{"compound": "amorphous SiO2 with one OH group to six Si (modelled as Si36O75H6)", "system": "reaction Si-OH + HCl → Si-Cl + H2O of one molecule with one Si-OH bond, at one 1.61 Å bond picked for a low transition state, with the attacked Si bonded to 4 O, and the leaving O to 1 H and 1 Si at an angle of 125° to the bond", "method": "PBE0-D3(BJ) on r2SCAN+rVV10 geometries", "remark": "the same calculation in r2SCAN+rVV10 missed its lab check on reaction energies; the glass is a bond-switching model", "reaction energy ΔE (from the isolated molecule and bare glass, byproduct released as gas, negative if favorable) [eV]": 0.31}
{"compound": "reaction Ir(MeCp)(chd)* + H* → Ir(chd)* + MeCpH* on Ir(111)", "system": "MeCpH: 1-methylcyclopentadiene, chd: 1,3-cyclohexadiene", "method": "r2SCAN+rVV10//rev-vdW-DF2", "remark": "this method puts whole depositions too far uphill", "ΔEr (each adsorbed species calculated separately) [eV]": -2.72}
{"compound": "reaction ZrCl4* + Si* → ZrCl3* + SiCl* on Si-terminated ZrSi2(021) (axes c < a < b)", "method": "r2SCAN+rVV10//rev-vdW-DF2", "remark": "this method puts whole depositions too far uphill", "ΔEr (each adsorbed species calculated separately) [eV]": -0.37}
{"compound": "NH3* + I* -> NH2* + HI* step on the Al-terminated Al3Ti(110) slab", "method": "RPBE//rev-vdW-DF2", "remark": "not checked against measurements", "ΔEr (each adsorbed species calculated separately) [eV]": 1.12}
{"compound": "SiH2Br(ads) → SiHBr(ads) + H(ads) on Si-terminated tetragonal WSi2(112)", "method": "optB88-vdW//rev-vdW-DF2", "remark": "not checked against measurements; the surface itself rearranges", "ΔEr (each adsorbed species calculated separately) [eV]": -0.34}
{"compound": "the reaction SiCl3CH3* → SiCl2CH3* + Cl* on Ru/Si-terminated CsCl-type RuSi(110)", "method": "optB88-vdW//rev-vdW-DF2", "remark": "not checked against measurements", "ΔEr (each adsorbed species calculated separately) [eV]": -0.75}
{"compound": "bond scission of adsorbed CHCCCH that gives CHCCC* and H* on molybdenum (110)", "method": "RPBE//rev-vdW-DF2", "remark": "not checked against measurements", "ΔEr (each adsorbed species calculated separately) [eV]": -0.14}
{"compound": "AlN(0001) with 3/4 ML NH2 and 1/4 ML NH3 on the top-layer Al atoms", "system": "reaction AcOH → C2H3O2* + H* (AcOH = acetic acid), 1.00 nm² of surface per supercell", "method": "rev-vdW-DF2//r2SCAN+rVV10", "remark": "not checked against measurements; the polar slab has an unscreened field", "energy change of reaction from isolated reactants to adsorbed products [eV]": -0.76}
{"compound": "otherwise hydrogen-terminated Si(001) 2x1 surface", "system": "reaction CH3* + H* → CH4(g) (recombinative desorption) at the two atoms of one dimer (Si-CH3 and Ge-H), slab model with a 2.36 nm² lateral cell", "method": "HSE06-D3(BJ)//r2SCAN+rVV10", "remark": "not checked against measurements; other bonds change too; the surface rearranged as it relaxed", "reaction energy ΔEr to the isolated products [eV]": 1.61, "energy of reaction to the adsorbed products (desorption not included) [eV]": 1.40, "energy cost of desorbing the gaseous product from the surface [eV]": 0.21}
{"compound": "amorphous Si3N4 film surface with NH2 and NH site densities of 4.3 and 4.3 nm⁻², respectively", "system": "reaction N-H* + Ru(C6H6)(chd) → N-Ru(C6H6)(chd·H)* (Ru(C6H6)(chd) = (benzene)(1,3-cyclohexadiene)ruthenium), 1.16 nm² of surface per supercell", "method": "ωB97M-V//r2SCAN+rVV10", "remark": "not checked against measurements; its edge-sharing tetrahedra may be unusually reactive; one patch of a glass that a learned potential made; other bonds change too; the slab has a lower form", "energy change of reaction from isolated reactants to adsorbed products [eV]": 0.07}
{"compound": "MoOCl4* + H* -> MoOCl3* + HCl* step on the Si-terminated Mo5Si3(110) slab", "method": "r2SCAN+rVV10//rev-vdW-DF2", "remark": "this method puts whole depositions too far uphill; a bond is so stretched that an adsorbate may be little more than its pieces", "ΔEr (each adsorbed species calculated separately) [eV]": 0.84}
{"compound": "bare Ru(0001)", "system": "reaction Ru(dmpd)2 → C14H21Ru* + H* (by C-H scission; Ru(dmpd)2 = bis(2,4-dimethylpentadienyl)ruthenium) at a full inhibitor layer of acetylacetone (enol) (bound by Hacac → C5H7O2* + ½ H2; 2.5 per nm²), 1.57 nm² cell", "method": "rev-vdW-DF2//r2SCAN+rVV10", "remark": "not checked against measurements; the inhibitors move aside, over an unknown barrier", "energy change of reaction from isolated reactants to adsorbed products [eV]": 0.26}
{"compound": "OH-terminated amorphous HfO2 (6.7 OH nm⁻²)", "system": "reaction HfCl4 → HfCl3* + Cl* at a full inhibitor layer of ethanol (bound by EtOH + OH* → C2H5O* + H2O; 5.9 per nm²), less one molecule per cell,, 1.19 nm² of surface per supercell", "method": "optB88-vdW//r2SCAN+rVV10", "remark": "not checked against measurements; one patch of a glass that a learned potential made", "energy change of reaction from isolated reactants to adsorbed products [eV]": -0.76}
{"compound": "hydrogenated amorphous silicon carbide (SiC:H) with 42% H (modelled as Si40C44H60)", "system": "reaction Si-CH3 + H2 → Si-H + CH4 of one molecule with one Si-CH3 bond, at one 1.88 Å bond picked for a low transition state and for a low product, with the attacked Si bonded to 2 C and 2 Si, and the leaving C to 3 H and 1 Si at angles of 108°, 109° and 114° to the bond", "method": "r2SCAN+rVV10", "remark": "this method missed its lab check on reaction energies; the glass is a bond-switching model", "reaction energy ΔE (from the isolated molecule and bare glass, byproduct released as gas, negative if favorable) [eV]": -0.50}
{"compound": "the reaction SiBrN(CH3)2* → N(CH3)2* + SiBr* on Si-terminated NbSi2(10-12)", "method": "optB88-vdW//rev-vdW-DF2", "remark": "not checked against measurements", "ΔEr (each adsorbed species calculated separately) [eV]": -0.35}
{"compound": "reaction of surface-bound Si3H8 with one chlorine adatom to yield SiH3SiH2SiH2 and HCl, both adsorbed, on the Si-terminated (210) face of TiSi (b axis shortest, a axis longest)", "method": "r2SCAN+rVV10//rev-vdW-DF2", "remark": "not checked against measurements; an adsorbate has partly split", "ΔEr (each adsorbed species calculated separately) [eV]": 0.89}